DFT results

Within PBEsol, Y2Fe2CSi2 (space group C2/m) (at 4.5 GPa) is found to have a wavenumber of the lowest-lying optical phonon at the Brillouin zone centre (negative if imaginary) of 155.0 cm⁻¹.
tetragonal intermetallic IrPt4 (space group I4/m, No. 87) was studied in PET-OMat-S (machine-learned potential), where its wavenumber of the lowest-lying optical phonon at the Brillouin zone centre (negative if imaginary) equals 92.31 cm⁻¹.
Within r2SCAN, CaF2 (space group Pnma) is found to have a wavenumber of the lowest-lying optical phonon at the Brillouin zone centre (negative if imaginary) of 89.65 cm⁻¹, a mean κ_lat (T = 300 K) of 2.873 W/mK and a mean κ_lat of the monoisotopic crystal at T = 300 K of 2.877 W/mK. Experimentally, CaF2 (fluorite, Fm-3m) has a thermal conductivity of 10 W/(m K) (273 K).
Within r2SCAN, tetragonal Cs2Mg2PSb (space group P4mm, No. 99) is found to have a wavenumber of the lowest-lying optical phonon at the Brillouin zone centre (negative if imaginary) of 53.18 cm⁻¹, a mean κ_lat (T = 300 K) of 1.685 W/mK, a lattice thermal conductivity κ⊥ (normal to c) at 300 K of 2.227 W/mK, a c-axis phonon thermal conductivity κph at T = 300 K of 0.602 W/mK and a mean κ_lat of the monoisotopic crystal at T = 300 K of 1.700 W/mK.
trigonal rubidium lanthanum tin bromide (RbLaSnBr6) (space group P312, No. 149) (+2% biaxial strain in the (11-20) plane, other dimensions held) was studied in PBEsol, where its wavenumber of the lowest-lying optical phonon at the Brillouin zone centre (negative if imaginary) equals 18.40 cm⁻¹, its direction-averaged optical dielectric constant equals 3.332 and its zero-frequency electronic refractive index (directional average) equals 1.825.
Within LDA, tetragonal K2CdGeTe4 (space group I-4, No. 82) is found to have a wavenumber of the lowest-lying optical phonon at the Brillouin zone centre (negative if imaginary) of 15.94 cm⁻¹.
trigonal scandium hafnium gallium carbide (Sc3HfGa2C2) (space group P3m1, No. 156) was studied in PBEsol, where its wavenumber of the lowest-lying optical phonon at the Brillouin zone centre (negative if imaginary) equals 58.01 cm⁻¹.
tetragonal intermetallic Mo2RuIr5Al4 (space group I4/mmm, No. 139) (-0.8% uniaxial strain along [100]) was studied in r2SCAN, where its wavenumber of the lowest-lying optical phonon at the Brillouin zone centre (negative if imaginary) equals 100.8 cm⁻¹.
tetragonal molybdenum silicide (Mo2Si) (space group I4/mcm, No. 140) (+3.6% shear strain between [100] and [001]) was studied in PBEsol, where its wavenumber of the lowest-lying optical phonon at the Brillouin zone centre (negative if imaginary) equals 139.9 cm⁻¹.
Within r2SCAN, rhombohedral InB3As4 (space group R3m, No. 160) (at 10 GPa) is found to have a wavenumber of the lowest-lying optical phonon at the Brillouin zone centre (negative if imaginary) of 27.75 cm⁻¹.
Within MACE-MPA-0 (machine-learned potential), dolomite-type SrMgC2O6 is found to have a wavenumber of the lowest-lying optical phonon at the Brillouin zone centre (negative if imaginary) of 97.93 cm⁻¹.
Within MACE-MPA-0 (machine-learned potential), tetragonal BaRh2GeAs (space group I4mm, No. 107) (+3% biaxial strain in the (001) plane, other dimensions held) is found to have a wavenumber of the lowest-lying optical phonon at the Brillouin zone centre (negative if imaginary) of 52.96 cm⁻¹.
cubic intermetallic CsRb2Bi (space group Fm-3m, No. 225) was studied in PET-OMat-S (machine-learned potential), where its wavenumber of the lowest-lying optical phonon at the Brillouin zone centre (negative if imaginary) equals 26.69 cm⁻¹.
tetragonal MgBeGe2P4 (space group I-4, No. 82) (-3.6% biaxial strain in the (001) plane) was studied in r2SCAN, where its wavenumber of the lowest-lying optical phonon at the Brillouin zone centre (negative if imaginary) equals 117.2 cm⁻¹, its direction-averaged optical dielectric constant equals 9.368 and its zero-frequency electronic refractive index (directional average) equals 3.061.
Within HSE06, Tl2Se (space group P-3m1) is found to have a wavenumber of the lowest-lying optical phonon at the Brillouin zone centre (negative if imaginary) of 44.46 cm⁻¹.
LuScV2O8 (space group I-4m2) was studied in r2SCAN, where its wavenumber of the lowest-lying optical phonon at the Brillouin zone centre (negative if imaginary) equals 96.54 cm⁻¹.